DFT results

compound, space group, method, atomic volume [A^3/atom]
strontium trisulfide, #113, CAM-B3LYP, 23.2